Calculated properties

compound  space group  system  functional  remark  result
Sn6S2Se3Te  C2/m, monoclinic  -  PET-OMat-S (machine-learned potential)  -  volume per atom 28.1 Å3/atom
Zr4Ta4AgAu3  I4mm  -  PBEsol  -  bulk modulus K 160 GPa
NiPt2Ru3  P4/mmm, tetragonal  (100) biaxial strain, ε = +0.75%  PBEsol  -  DOS near E_F (about ±0.2 eV) 1.335 states/eV per atom; energy difference ΔE with respect to the unstrained lattice 2.517 meV atom⁻¹; mean biaxial stress (tension positive) 3.919 GPa
Ti2Hf3Sc  Amm2, orthorhombic  -  PBEsol  -  longitudinal sound speed in the polycrystalline material 4.353 km/s; transverse wave speed c_T in a polycrystalline solid 2.438 km/s; elastic Debye temperature θ_D 297.0 K
Cd2CuTi2Zr  I4/mmm, tetragonal  in the ZrTi2CuIn2 lattice  r2SCAN  -  ⟨d_NN⟩ 2.871 Å; average distance from the Cd site to its 12 nearest neighbors 3.024 Å
CuPdBa2Sb2  P-6m2, hexagonal  -  mBEEF  -  enthalpy of formation -0.96 eV/atom
RbTaF6  Fm-3m  -  HSE06  without LO-TO splitting  highest optical phonon frequency at Γ 704 cm-1
K2LiScI2Br4  I4/m  +0.75% biaxial strain in the (110) plane  r2SCAN  -  lowest zone-center optical phonon frequency (negative if imaginary) 12.69 cm-1; mean clamped-ion dielectric constant 3.445; directionally averaged long-wavelength refractive index 1.856
HgZn3Se4  P3m1  -  PBEsol+U  -  volume per atom 23.3 Å3/atom
ordered Mg0.5Hg0.5Te  P-4m2, tetragonal  -  PBEsol  -  G_H 12.46 GPa; VRH Young's modulus 33.78 GPa; highest Γ-point phonon frequency of the simulation cell 252.2 cm-1; alloy formation enthalpy from the F-43m parent compounds HgTe and MgTe 13.66 meV atom⁻¹; polycrystalline Poisson's ratio ν (Hill average) 0.355; longitudinal sound speed in the polycrystalline material 3.076 km/s
KNa2Au3Sb2  R-3m  -  SG4  -  elastic constant C44 19.66 GPa; highest Γ-point phonon frequency of the simulation cell 199.2 cm-1; polycrystalline Poisson's ratio ν (Hill average) 0.268; longitudinal sound speed in the polycrystalline material 2.639 km/s; transverse wave speed c_T in a polycrystalline solid 1.485 km/s; elastic Debye temperature θ_D 167.2 K
Cu2CaSiO4  I-42m, tetragonal  -  PBEsol+U+D4  doubtful: it relaxed to a cell whose proportions differ from the given one's by over 8%  volume per atom 11.7 Å3/atom
Hf2ZrS2Se4  C2/m  -3% biaxial strain in the (001) plane  r2SCAN+D3(BJ)  -  lattice constant a 13.46 Å; length of lattice vector b 3.612 Å; lattice parameter c 9.006 Å; mass density 6.512 g/cm^3; ⟨d_NN⟩ 2.598 Å; shortest Hf–X distance (X in the first shell) 2.522 Å
RhSc3Y3Si2  P-62m, hexagonal  -  HSE06  -  theoretical electronic band gap 0.00 eV
SnPtS  Pca21, orthorhombic  -  PET-MAD-S 1.6 (machine-learned potential)  -  lowest zone-center optical phonon frequency (negative if imaginary) 88.28 cm-1; κ_l,avg (300 K) 15.33 W/m-K; directionally averaged lattice thermal conductivity at 300 K without isotope scattering 15.91 W/m-K
AlB2N3  P3m1, trigonal  +1% strain applied along the [11-20] axis  HSE06+BSE  -  refractive index n at 589 nm with electron-hole interaction 2.262
ordered ZnS0.2Te0.8  I-4m2, tetragonal  -  MS1  -  CBM effective mass 0.11 m_0
AlCuBaSi2  I-4m2, tetragonal  -  PBEsol  -  lowest zone-center optical phonon frequency (negative if imaginary) 41.79 cm-1
GaAl3C2O2  Fmm2, orthorhombic  -  r2SCAN  -  lattice constant a 6.555 Å; length of lattice vector b 6.626 Å; lattice parameter c 8.410 Å; mass density 3.758 g/cm^3; ⟨d_NN⟩ 1.914 Å; shortest Ga–X distance (X in the first shell) 1.905 Å
In3Al2P4Sb  Imm2  -0.8% uniaxial strain along [100]  r2SCAN  -  energy difference ΔE with respect to the unstrained lattice 0.513 meV atom⁻¹; tension-positive uniaxial stress -0.816 GPa
Ag2AuZn3  R-3m  -  HSE06  -  DOS near E_F (about ±0.2 eV) 0.267 states/eV per atom
CuNi4Ti  F-43m, cubic  -  LDA (VWN)  -  theoretical electronic band gap 0.00 eV
WCo  Pm-3m, cubic  -  HSE06  not the ground state  volume per atom 13.6 Å3/atom
Cu2Y2Mg2As3P  Cm, monoclinic  -  PBEsol  doubtful: the gap is so narrow that the bands may be inverted  CBM effective mass 0.48 m_0